First-principles data

Task: estimate the PBEsol ΔSCF on r2SCAN+rVV10 geometries result for a surface Si atom (bonded to 3 Co and 3 Si, and to Br of the adsorbate; level with the adsorbate-free surface's top heavy atom; one of 2 alike) beside reacted Br2 (split into 2 × Br (on Co and Si)) on adsorbate-free CoSi₂(111) cut to expose an intact Si-Co-Si sandwich layer (θ = 0.91 nm⁻²) (remark: its lab check passed, but had no case like this; other products may be lower).
Answer: core-level Si 2p3/2 binding energy (from the Fermi level, calibrated to one measured line) 99.54 eV and core-level Si 2p3/2 binding-energy shift (relative to the substrate's own line) -0.04 eV

Q: What does PBEsol ΔSCF on r2SCAN+rVV10 geometries give for a Si atom (bonded to O and 3 C) of intact adsorbed SiMe3(OEt) on pristine Mo(110) (θ = 0.89 nm⁻²) (remark: its lab check passed, but had no case like this; the hole is probably overscreened in this small cell)?
A: The core-level Si 2p3/2 binding energy (from the Fermi level, calibrated to one measured line) is 101.53 eV.

Task: estimate the r2SCAN ΔSCF on r2SCAN+rVV10 geometries result for a surface Si atom (bonded to 2 O and C, and to Cl of the adsorbate; 1.9 Å below the adsorbate-free surface's top heavy atom) beside reacted ZrCl4 (split into Cl3Zr (on O) and Cl (on Si)) on amorphous SiO2 with 4.1 Si-CH3 per nm² (coverage 0.69 per nm²) (remark: its lab check passed, but had no case like this; one small patch, and a learned potential made the glass; other products may be lower).
Answer: core-level Si 2p3/2 binding energy (from the vacuum level of the adsorbate-free surface, calibrated to one measured line) 107.59 eV, core-level Si 2p3/2 binding-energy shift (relative to the substrate's own line) -0.50 eV, initial-state part of the Si 2p3/2 shift (relative to the substrate's own line) -0.22 eV and final-state (screening) part of the Si 2p3/2 shift (relative to the substrate's own line) -0.28 eV

Q: What does r2SCAN ΔSCF on r2SCAN+rVV10 geometries give for a surface Si atom (bonded to H and 2 Si, and to N of the adsorbate; 0.1 Å above the adsorbate-free surface's top heavy atom) beside reacted Co(CO)3(NO) (inserted into a surface Si-Si bond) on Si(100)-(2×1) with two H atoms per dimer, one at each end (θ = 0.85 nm⁻²) (remark: its lab check passed, but had no case like this; other products may be lower)?
A: The core-level Si 2p3/2 binding energy (from the vacuum level of the adsorbate-free surface, calibrated to one measured line) is 104.63 eV, the core-level Si 2p3/2 binding-energy shift (relative to the substrate's own line) is 0.78 eV, the initial-state part of the Si 2p3/2 shift (relative to the substrate's own line) is 0.32 eV and the final-state (screening) part of the Si 2p3/2 shift (relative to the substrate's own line) is 0.46 eV.

Task: estimate the PBEsol ΔSCF on r2SCAN+rVV10 geometries result for a Si atom (bonded to 3 C and Cl) of intact adsorbed SiMe3Cl on amorphous Al₂O₃ surface with F at an areal density of 7.2 atoms/nm² (θ = 0.90 nm⁻²) (remark: its lab check passed, but had no case like this; one small patch, and a learned potential made the glass; the surface is metastable, as it has a lower form).
Answer: core-level Si 2p3/2 binding energy (from the vacuum level of the adsorbate-free surface, calibrated to one measured line) 107.57 eV

Task: estimate the PBEsol ΔSCF on r2SCAN+rVV10 geometries result for a Si atom (in C2H7Si; bonded to H and 2 C, and to N of the surface) of reacted SiHMe3 (split into C2H7Si (on Al and N) and CH3 (on Al)) on bare (10-10) face of AlN (θ = 1.08 nm⁻²) (remark: its lab check passed, but had no case like this; other products may be lower).
Answer: core-level Si 2p3/2 binding energy (from the vacuum level of the adsorbate-free surface, calibrated to one measured line) 106.08 eV

Task: estimate the r2SCAN ΔSCF on r2SCAN+rVV10 geometries result for a Si atom (in Cl2Si; bonded to 2 Cl, and to 3 Ru of the surface) of reacted Si2Cl6 (split into ClSi (on Ru), 3 × Cl (on Ru) and Cl2Si (on Ru)) on pristine Ru(0001) (θ = 0.99 nm⁻²) (remark: its lab check passed, but had no case like this; other products may be lower).
Answer: core-level Si 2p3/2 binding energy (from the Fermi level, calibrated to one measured line) 100.60 eV

Q: What does PBEsol ΔSCF on r2SCAN+rVV10 geometries give for a surface Si atom (bonded to 4 Ni and Si, and to F of the adsorbate; level with the adsorbate-free surface's top heavy atom) beside intact adsorbed WF6 on pristine (010) facet of Pnma NiSi (smallest lattice constant b) (θ = 0.89 nm⁻²) (remark: its lab check passed, but had no case like this; the thin slab distorts; the surface is metastable, as it has a lower form; partly dissociated, with a bond stretched by over 18%; at best metastable, as a reacted form is lower)?
A: The core-level Si 2p3/2 binding energy (from the Fermi level, calibrated to one measured line) is 100.31 eV and the core-level Si 2p3/2 binding-energy shift (relative to the substrate's own line) is 0.55 eV.

Task: estimate the r2SCAN ΔSCF on r2SCAN+rVV10 geometries result for the adsorbate-free (100) surface of Si₀.₅Ge₀.₅ with p(2×2)-ordered tilted dimers (remark: one random arrangement of the alloy).
Answer: core-level Si 2p3/2 binding energy (interior line, about 4 Å deep, from the vacuum level, calibrated to one measured line) 104.21 eV

Task: estimate the PBEsol ΔSCF on r2SCAN+rVV10 geometries result for a Si atom (in a molecule with no bond to the surface; bonded to N and 3 C; one of 2 alike) of intact adsorbed SiMe3(NHSiMe3) on amorphous InGaZnO₄ with 6.9 OH groups/nm² (θ = 0.86 nm⁻²) (remark: its lab check passed, but had no case like this; one small patch, and a learned potential made the glass; the surface is metastable, as it has a lower form).
Answer: core-level Si 2p3/2 binding energy (from the vacuum level of the adsorbate-free surface, calibrated to one measured line) 105.37 eV

Task: estimate the r2SCAN ΔSCF on r2SCAN+rVV10 geometries result for a Si atom (bonded to 3 H and N, and to 2 O of the surface) of intact adsorbed trisilylamine on hydroxylated monoclinic HfO₂(-111) surface (2.3 terminal OH/nm², 2.3 bridging OH/nm²) (θ = 0.76 nm⁻²) (remark: its lab check passed, but had no case like this).
Answer: core-level Si 2p3/2 binding energy (from the vacuum level of the adsorbate-free surface, calibrated to one measured line) 105.91 eV

Task: estimate the PBEsol ΔSCF on r2SCAN+rVV10 geometries result for a surface Si atom (bonded to 3 N, and to S of the adsorbate; 0.1 Å below the adsorbate-free surface's top heavy atom) beside reacted H2S (split into SH (on Si) and H (on N)) on bare (0001) β-Si₃N₄ (θ = 0.67 nm⁻²) (remark: its lab check passed, but had no case like this; the surface is metastable, as it has a lower form; other products may be lower).
Answer: core-level Si 2p3/2 binding energy (from the vacuum level of the adsorbate-free surface, calibrated to one measured line) 107.03 eV and core-level Si 2p3/2 binding-energy shift (relative to the substrate's own line) 0.31 eV

Q: What does RPBE ΔSCF on r2SCAN+rVV10 geometries give for a surface Si atom (bonded to 4 Ti and 2 Si, and to Al of the adsorbate; 0.1 Å below the adsorbate-free surface's top heavy atom) beside intact adsorbed AlMe2Cl on bare, unpassivated (001) surface of the C54 polymorph of TiSi₂ (θ = 0.64 nm⁻²) (remark: its lab check passed, but had no case like this; the thin slab distorts; the surface is metastable, as it has a lower form; at best metastable, as a reacted form is lower)?
A: The core-level Si 2p3/2 binding energy (from the Fermi level, calibrated to one measured line) is 99.01 eV and the core-level Si 2p3/2 binding-energy shift (relative to the substrate's own line) is -0.06 eV.

Task: estimate the r2SCAN ΔSCF on r2SCAN+rVV10 geometries result for a Si atom (bonded to 3 H, and to 2 Cu of the surface; one of 2 alike) of intact adsorbed Si3H8 on bare Cu(111) (coverage 1.14 per nm²) (remark: its lab check passed, but had no case like this; partly dissociated, with a bond stretched by over 18%).
Answer: core-level Si 2p3/2 binding energy (from the Fermi level, calibrated to one measured line) 99.81 eV

Q: What does r2SCAN ΔSCF on r2SCAN+rVV10 geometries give for a Si atom (bonded to O and 3 C) of intact adsorbed SiMe3(OH) on bare (110) face of RuAl (θ = 1.00 nm⁻²) (remark: its lab check passed, but had no case like this; the hole is probably overscreened in this small cell)?
A: The core-level Si 2p3/2 binding energy (from the Fermi level, calibrated to one measured line) is 101.47 eV.

Q: What does r2SCAN ΔSCF on r2SCAN+rVV10 geometries give for a Si atom (bonded to N and 3 C; one of 2 alike) of intact adsorbed SiMe3(NHSiMe3) on Ir(111) surface with a 1/4 ML (2×2) oxygen overlayer in fcc hollow sites (θ = 0.98 nm⁻²) (remark: its lab check passed, but had no case like this)?
A: The core-level Si 2p3/2 binding energy (from the Fermi level, calibrated to one measured line) is 99.79 eV.

Task: estimate the PBEsol ΔSCF on r2SCAN+rVV10 geometries result for a Si atom (bonded to O and 3 C) of intact adsorbed SiMe3(OEt) on bare (100) face of TiN (θ = 0.86 nm⁻²) (remark: its lab check passed, but had no case like this; the hole is probably overscreened in this small cell).
Answer: core-level Si 2p3/2 binding energy (from the Fermi level, calibrated to one measured line) 102.64 eV

Task: estimate the RPBE ΔSCF on r2SCAN+rVV10 geometries result for a Si atom (in Cl3Si; bonded to 3 Cl, and to Ni of the surface) of reacted SiCl4 (split into Cl3Si (on Al and Ni) and Cl (on Al and Ni)) on bare NiAl(110) (coverage 1.08 per nm²) (remark: its lab check passed, but had no case like this; other products may be lower).
Answer: core-level Si 2p3/2 binding energy (from the Fermi level, calibrated to one measured line) 101.54 eV

Q: What does RPBE ΔSCF on r2SCAN+rVV10 geometries give for a Si atom (bonded to 4 H, and to N of the surface) of intact adsorbed SiH4 on adsorbate-free cubic-phase TaN(100) with structural distortion (θ = 0.65 nm⁻²) (remark: its lab check passed, but had no case like this; the thin slab distorts; the surface is metastable, as it has a lower form; the slab is probably too thin, so it may be 0.4 eV off; at best metastable, as a reacted form is lower)?
A: The core-level Si 2p3/2 binding energy (from the Fermi level, calibrated to one measured line) is 101.45 eV.

Q: What does PBEsol ΔSCF on r2SCAN+rVV10 geometries give for a Si atom (in C3H9Si; bonded to 3 C, and to Si of the surface) of the adsorbed product of the step Si-H* + SiMe3(NMe2) → Si-SiMe3* + HNMe2 on 4H-SiC(0001), with one H on each top Si atom (coverage 1.02 per nm²) (remark: its lab check passed, but had no case like this; the product may have lower forms)?
A: The core-level Si 2p3/2 binding energy (from the vacuum level of the adsorbate-free surface, calibrated to one measured line) is 104.92 eV and the core-level Si 2p3/2 binding-energy shift (relative to the substrate's own line) is -0.66 eV.